Simulation summary

tetragonal HfCoRh4Zn2 (space group P4/mmm) by DFT-r2SCAN -> states at the Fermi level per eV per atom of its element (Hf 5d) 0.21, states at the Fermi level per eV per atom of its element (Co 3d) 1.48, states at the Fermi level per eV per atom of its element (Rh 4d) 0.73, states at the Fermi level per eV per atom of its element (Zn 3d) 0.010
tetragonal SrRhAgAs (space group P4/nmm) by DFT-r2SCAN -> states at the Fermi level per eV per atom of its element (Sr 4d) 0.34, states at the Fermi level per eV per atom of its element (Rh 4d) 0.35, states at the Fermi level per eV per atom of its element (Ag 4d) 0.025, states at the Fermi level per eV per atom of its element (As 4s) 0.014, states at the Fermi level per eV per atom of its element (As 4p) 0.26
orthorhombic CaLa2Pd (space group Cmcm) by DFT-r2SCAN -> states at the Fermi level per eV per atom of its element (Ca 3d) 0.41, states at the Fermi level per eV per atom of its element (La 5d) 1.15, states at the Fermi level per eV per atom of its element (La 4f) 0.096, states at the Fermi level per eV per atom of its element (Pd 4d) 0.10
monoclinic NbNi2Te3 (space group P21/m) by r²SCAN+rVV10 -> states at the Fermi level per eV per atom of its element (Ni 3d) 0.56, states at the Fermi level per eV per atom of its element (Nb 4d) 0.46, states at the Fermi level per eV per atom of its element (Te 5s) 0.007, states at the Fermi level per eV per atom of its element (Te 5p) 0.28
orthorhombic BaPdZn2 (space group Cmcm) by DFT-r2SCAN -> states at the Fermi level per eV per atom of its element (Ba 5d) 0.71, states at the Fermi level per eV per atom of its element (Pd 4d) 0.13, states at the Fermi level per eV per atom of its element (Zn 3d) 0.006
tetragonal Ca2GaBi4 (space group I4/mmm) by r²SCAN+rVV10 -> states at the Fermi level per eV per atom of its element (Ca 3d) 0.19, states at the Fermi level per eV per atom of its element (Ga 4s) 0.059, states at the Fermi level per eV per atom of its element (Ga 4p) 0.15, states at the Fermi level per eV per atom of its element (Bi 6s) 0.028, states at the Fermi level per eV per atom of its element (Bi 6p) 0.41
trigonal Rh7Pt2 (space group P-31m) by DFT-r2SCAN -> states at the Fermi level per eV per atom of its element (Rh 4d) 1.57, states at the Fermi level per eV per atom of its element (Pt 5d) 1.00
monoclinic La4Bi2TeSe (space group P2/m) by r²SCAN+rVV10 -> states at the Fermi level per eV per atom of its element (La 5d) 0.64, states at the Fermi level per eV per atom of its element (La 4f) 0.13, states at the Fermi level per eV per atom of its element (Bi 6s) 0.002, states at the Fermi level per eV per atom of its element (Bi 6p) 0.10, states at the Fermi level per eV per atom of its element (Te 5s) 0.005, states at the Fermi level per eV per atom of its element (Te 5p) 0.056
cubic Ba3Ta4O12 (space group Im-3m) by DFT-r2SCAN -> states at the Fermi level per eV per atom of its element (Ba 5d) 0.034, states at the Fermi level per eV per atom of its element (Ta 5d) 0.74, states at the Fermi level per eV per atom of its element (O 2p) 0.029
tetragonal Mg2Pt5GaB2 (space group P4/mbm) by DFT-r2SCAN -> states at the Fermi level per eV per atom of its element (Pt 5d) 0.29, states at the Fermi level per eV per atom of its element (Ga 4s) 0.062, states at the Fermi level per eV per atom of its element (Ga 4p) 0.30, states at the Fermi level per eV per atom of its element (B 2p) 0.30
cubic Cr4Al13Si4 (space group F-43m) by DFT-r2SCAN -> states at the Fermi level per eV per atom of its element (Cr 3d) 0.41, states at the Fermi level per eV per atom of its element (Al 3p) 0.090, states at the Fermi level per eV per atom of its element (Si 3p) 0.071
tetragonal NbCoGa5 (space group P4/mmm) by DFT-r2SCAN -> states at the Fermi level per eV per atom of its element (Nb 4d) 1.13, states at the Fermi level per eV per atom of its element (Co 3d) 0.46, states at the Fermi level per eV per atom of its element (Ga 4s) 0.049, states at the Fermi level per eV per atom of its element (Ga 4p) 0.19
Mg8Pt2Ga (space group C2/m) by DFT-r2SCAN -> states at the Fermi level per eV per atom of its element (Pt 5d) 0.11, states at the Fermi level per eV per atom of its element (Ga 4s) 0.047, states at the Fermi level per eV per atom of its element (Ga 4p) 0.52
rhombohedral Ca2In17 (space group R-3m) by DFT-r2SCAN -> states at the Fermi level per eV per atom of its element (Ca 3d) 0.26, states at the Fermi level per eV per atom of its element (In 5s) 0.091, states at the Fermi level per eV per atom of its element (In 5p) 0.29
orthorhombic Li4Si2H (space group Cmmm) by DFT-r2SCAN -> states at the Fermi level per eV per atom of its element (Si 3p) 0.22, states at the Fermi level per eV per atom of its element (H 1s) 0.024
NbAl2 (space group Cmcm) by DFT-r2SCAN -> states at the Fermi level per eV per atom of its element (Nb 4d) 0.63, states at the Fermi level per eV per atom of its element (Al 3p) 0.10